{"formula": "Si–N bond-breaking reaction of Si(NH2)2(OH)-NHSiH3 (a cluster representing silicon nitride) with HF and HCl in water", "case": "associative reaction path, 1 M etchant as a preformed complex, 3 added explicit waters", "xc": "r²SCAN-D4/SMD//B3LYP-D4", "remark": "this method missed its lab check; the change with temperature is unreliable; probably overstates the barrier, as another protonated group would leave first; ωB97M-V's Si-N barriers are far below those from measured etch rates", "log10 k (Eyring, per bond, k in s⁻¹, 80 °C, 1 M preassociated etchant)": 8.0}
{"formula": "zinc-blende InP", "sg": "F-43m", "case": "O incorporated on the P sublattice, 1E20 defects/cc, defect charge +1, free-carrier scattering off", "xc": "PBEsol (partly with r²SCAN force constants) + T-matrix and Boltzmann transport", "remark": "the same calculation in r2SCAN missed its lab check on dopants that give free carriers; the change in the bonds probably reaches beyond the atoms calculated", "⟨τ_ph-def⁻¹⟩ at 0.5 THz (mass difference only) [ns⁻¹]": 0.00099, "⟨τ_ph-def⁻¹⟩ at 1 THz (mass difference only) [ns⁻¹]": 0.021, "⟨τ_ph-def⁻¹⟩ at 1.5 THz (mass difference only) [ns⁻¹]": 0.21, "⟨τ_ph-def⁻¹⟩ at 2 THz (mass difference only) [ns⁻¹]": 0.84, "⟨τ_ph-def⁻¹⟩ at 3 THz (mass difference only) [ns⁻¹]": 0.11}
{"formula": "O⁺ fragment ion production via e⁻ + RhOCl2 → RhCl2 + O⁺ + 2e⁻ in the gas phase", "xc": "ωB97M-V//ωB97X-D3(BJ)", "remark": "not checked against measurements", "minimum energy thermochemically required for the reaction at 0 K [eV]": 16.90}
{"formula": "the reaction CH2NH* → CHNH* + H* on Ru(10-15)", "xc": "RPBE//rev-vdW-DF2", "activation barrier relative to the adsorbed reactant [eV]": 0.74, "transition-state energy relative to the gas-phase reactant [eV]": -0.90}
{"formula": "adsorbed Si(CH3)2(N(C(CH3)(NCH3))(CH3)) on the Ni(111) surface", "xc": "rev-vdW-DF2", "minimum bond length from adsorbed-species nitrogen to surface nickel [Å]": 1.95, "minimum bond length from adsorbed-species silicon to surface nickel [Å]": 2.31, "maximum C–N bond distance in the adsorbate [Å]": 1.48, "intramolecular C–C bond length of the adsorbed species [Å]": 1.50, "adsorbate N–Si bond length [Å]": 1.92, "adsorbate Si–C bond length [Å]": 1.91}
{"formula": "4H-CSi", "case": "interstitial C complexed with B incorporated on the C sublattice, 4H, q = -1, Cs symmetry", "xc": "HSE06 at r²SCAN's lattice", "d(C–B) at the defect [Å]": 1.444}
{"formula": "gas-phase reaction Ni(EtCp)2 → NiH(EtCp) + cyclo[C(CHCH3)CHCHCHCH]", "xc": "rev-vdW-DF2//PBE0-D3(BJ)", "remark": "not checked against measurements", "Δ_rH(298 K) [kJ/mol]": 248.5}
{"formula": "a Si dangling bond (backed by three O) near the interface of nitrided SiO2 on Si(001)", "case": "5.8 Å into the amorphous SiO2 from interface 1, total charge 0, reaction: Si• + H2 → Si-H + H", "xc": "HSE06", "remark": "one path at one site in one model; this method missed its lab check", "ΔE‡ (forward) [eV]": 0.38, "back-reaction barrier, E_b,rev [eV]": 0.21, "ΔE_rxn [eV]": 0.17}
{"formula": "ZnF2 surface with (110) orientation", "case": "reaction Zn* + 2 F* + HBr(g) → Zn vacancy + ZnFBr(g) + HF(g) at a top Zn atom (originally bonded to 5 F), lateral cell area of 1.65 nm²", "xc": "ωB97M-V//r²SCAN+rVV10", "remark": "r2SCAN+rVV10 missed its lab check on which materials etch", "ΔE_overall per atom removed [eV]": 2.99}
{"formula": "Mo", "sg": "Im-3m", "case": "kink in the step along [001] on the (110) surface, unreconstructed, from the vicinal (14 7 -1) surface with kinks 10.9 Å apart and terraces 6.6 Å wide, for the Mo atom with 7 neighbours within 3.25 Å", "xc": "PBEsol", "z − z_bulk (z along the outward normal of the vicinal surface) [Å]": -0.24, "average bond length change relative to bulk [%]": -4.0, "occupied d-band center relative to the Fermi level [eV]": -2.13}
{"formula": "InGaZnO4 (amorphous)", "case": "Zn atom (with a share of the trapped electrons; neighbours O at 1.96, 1.99 and 2.11 Å; nearest metal Ga at 2.46 Å; 3.58 Å from the defect) at interstitial H (charge -1; as a hydroxyl; nearest metals In at 2.6 Å, Zn at 2.6 Å, Ga at 2.7 Å, In at 2.7 Å and In at 2.7 Å)", "xc": "r2SCAN", "remark": "such values missed their lab check; a learned potential made the glass; metals trap two of the electrons, and in HSE06 such forms are almost never as stable as charge +1", "⁶⁷Zn quadrupole coupling C_Q (eQV_zz/h) [MHz]": 17.3, "EFG asymmetry parameter η": 0.17}
{"formula": "clean Cu(111)", "case": "reaction Ru(tmm)(CO)3 → Ru(CO)3* + tmm* (Ru(tmm)(CO)3 = tricarbonyl(trimethylenemethane)ruthenium) at a full inhibitor layer of hexanethiol (bound by HexSH → C6H13S* + ½ H2; 6.1 per nm²), less one molecule per cell,, 1.48 nm² surface unit cell, gas-phase pressure of 10 Pa", "xc": "transition-state theory on r²SCAN+rVV10", "remark": "not checked against measurements; a surface atom is drawn up, over an unknown barrier; from a constrained structure, not a true saddle; the final products' energy is unknown; with estimated vibrations", "common logarithm of the net per-site reaction rate in s⁻¹ at 150 °C, competition from other reactions ignored": -41.0, "common logarithm of the net per-site reaction rate in s⁻¹ at 250 °C, competition from other reactions ignored": -33.2, "common logarithm of the net per-site reaction rate in s⁻¹ at 350 °C, competition from other reactions ignored": -27.9}
{"formula": "wurtzite-type Ga0.75Sc0.25N with yttrium substituted on 4.17% of the cation sites", "case": "zero stress, single Ga34Sc12Y2N48 SQS, lowest-energy unconstrained switching path found, 48 f.u. reversed", "xc": "r²SCAN+rVV10", "volume per cation site (TS) [Å³]": 24.91, "c/a ratio at the transition state": 1.576, "calculated band gap E_g (at the transition state) [eV]": 2.42}
{"formula": "clean W(110)", "case": "reaction HfCl4 → HfCl3* + Cl* at a full inhibitor layer of benzaldehyde (bound by benzaldehyde → C7H5O* + ½ H2; 2.0 per nm²), 1.48 nm² surface unit cell, gas-phase pressure of 10 Pa", "xc": "transition-state theory on r²SCAN+rVV10", "remark": "not checked against measurements; from a constrained structure, not a true saddle; the inhibitors move aside, over an unknown barrier; with estimated vibrations", "log10 of the forward prefactor in s⁻¹ at 250 °C, with the adsorbed state as the initial state": 13.1, "log10 of the surface reaction rate constant relative to the adsorbed state, k in s⁻¹, T = 250 °C": 12.0}
{"formula": "gas-phase reaction Ge(dmp)2 → Ge(dmp) + dmp", "case": "dmp: 3-dimethylaminopropyl", "xc": "CCSD(T)//PBE0-D3(BJ)", "remark": "not checked against measurements", "bond dissociation enthalpy (BDE) at 298 K [kJ/mol]": 280.4}
{"formula": "amorphous HfO2 surface bearing 6.7 OH groups per nm²", "case": "reaction O-H* + Hf(NMe2)4 → O-Hf(NMe2)3* + HNMe2 (Hf(NMe2)4 = tetrakis(dimethylamido)hafnium) at a full inhibitor layer of (dimethylamino)trimethylsilane (bound by SiMe3(NMe2) + H* → SiC3H9* + C2H7N; 2.5 per nm²), 1.19 nm² surface unit cell, gas-phase pressure of 10 Pa", "xc": "transition-state theory on HSE06-D3(BJ)//r²SCAN+rVV10", "remark": "not checked against measurements; a surface atom is drawn up, over an unknown barrier; one patch of a glass that a learned potential made; the top may be a constrained point on the way into the layer; with estimated vibrations", "common logarithm of the net per-site reaction rate in s⁻¹ at 150 °C, competition from other reactions ignored": -13.8, "common logarithm of the net per-site reaction rate in s⁻¹ at 250 °C, competition from other reactions ignored": -12.2, "common logarithm of the net per-site reaction rate in s⁻¹ at 350 °C, competition from other reactions ignored": -11.1}
{"formula": "C49 Si2Zr", "xc": "r2SCAN", "remark": "not checked against measurements", "Zr s contribution to the projected density of states at the Fermi level [%]": 1, "Zr p contribution to the projected density of states at the Fermi level [%]": 1, "Zr d contribution to the projected density of states at the Fermi level [%]": 60, "Si s contribution to the projected density of states at the Fermi level [%]": 5, "Si p contribution to the projected density of states at the Fermi level [%]": 30, "Si d contribution to the projected density of states at the Fermi level [%]": 4}
{"formula": "(101) face of alpha-cristobalite SiO2 carrying 4.9 hydroxyls per square nanometre as single silanols", "case": "C atom (in a molecule with no bond to the surface; bonded to 3 H and Hf) of intact adsorbed Hf(MeCp)2Me(OMe), adsorbate coverage of 0.61 per nm²", "xc": "r²SCAN on r²SCAN+rVV10 geometries", "ground-state Bader charge of C [e]": -0.42, "Bader atomic charge q(C) in the core-hole final state, hole charge counted [e]": -1.21, "number of electrons gained by the adsorbate on core-hole formation from Bader analysis, which overestimates the charge transfer": 0.05}
{"formula": "substitutional S at the Ni site 0.3 Å below the Ni/Si-terminated NiSi(111) surface", "case": "c > a > b cell setting, S does not stay on the site when relaxed", "xc": "r²SCAN+rVV10 on rescaled rev-vdW-DF2 geometries", "remark": "the same calculation in rev-vdW-DF2 missed its lab check on pure metals", "substitutional formation energy (S from H2S(g) − H2(g), Ni to ferromagnetic solid Ni) [eV]": -0.16, "energy of the impurity at this site relative to the same kind of site 4.0 Å deep (negative means more stable here) [eV]": -3.38}
{"formula": "[WO2(C2H4NO2)(OH)2]⁻ = [WO3(C2H4NO2)(OH)]²⁻ + H⁺ (aqueous)", "case": "ligand, in any protonation state: glycinate", "xc": "DLPNO-CCSD(T)/CBS//B3LYP-D4 plus ωB97M-V/SMD solvation with no outer waters and a literature proton hydration energy", "remark": "the same calculation in ωB97M-V/SMD missed its lab check; the method's mean absolute error on like measurements is 4.4 log units", "pK_a at 25 °C": 13.9}
{"formula": "one B atom on free-standing monolayer h-BN with a single B vacancy", "xc": "r²SCAN+rVV10", "remark": "barely checked against measurements", "E_ads at the preferred site (vs. isolated atom, > 0 if bound) [eV]": 16.31, "energy relative to an adatom on the pristine sheet (at its deepest site) [eV]": -15.67}
{"formula": "amorphous In-Ga-Zn oxide (In:Ga:Zn = 1:1:4)", "case": "In atom (bonded to 6 O; 3.07 Å from the defect) at interstitial H (charge +1; as a hydroxyl; nearest metals Zn at 2.4 Å, Zn at 2.4 Å, Zn at 2.5 Å, Zn at 2.7 Å and Zn at 2.8 Å)", "xc": "HSE06 on r²SCAN geometries", "remark": "such values missed their lab check, which had only other elements; a learned potential made the glass", "quadrupole coupling constant C_Q of ¹¹⁵In [MHz]": 295}
{"formula": "surface step CH2C(CH)CCH(ads) → CH2C(C)CCH(ads) + H(ads) on CsCl-structured RuSi(110) with mixed Ru/Si termination", "xc": "harmonic transition-state theory on rev-vdW-DF2", "remark": "this method missed its lab check on barriers; the surface itself rearranges", "log10 of the forward rate constant in s⁻¹ at 200 °C": 3.6, "log10 of the forward rate constant in s⁻¹ at 300 °C": 5.4, "log10 of the forward rate constant in s⁻¹ at 400 °C": 6.6, "log10 of the site-normalized backward rate constant in s⁻¹ at unit coverages, 300 °C": 9.4}
{"formula": "the gas-phase reaction GaEt2 → GaEt + Et", "xc": "a collision-limit estimate on PBE0-D3(BJ)", "remark": "not checked against measurements", "log10 of an upper bound on the high-pressure rate constant in s⁻¹ at 200 °C": 5.4, "log10 of an upper bound on the high-pressure rate constant in s⁻¹ at 300 °C": 7.9, "log10 of an upper bound on the high-pressure rate constant in s⁻¹ at 400 °C": 9.6}